Task: estimate the r2SCAN+rVV10 result for the reaction O-Mn(C5H5)* + NH3 → O-Mn(NH2)* + CpH (co-reactant's ligand exchange; following O-H* + MnCp2 → O-Mn(C5H5)* + CpH; the grafted Mn is bonded to one O and one OH of the surface) on α-cristobalite SiO₂(101) surface with a single-silanol density of 4.9 nm⁻² (1.63 nm² simulation cell) (remark: the reference surface isn't in its lowest form).
Answer: Mn–N distance for the bond formed in the reaction, in the product 1.97 Å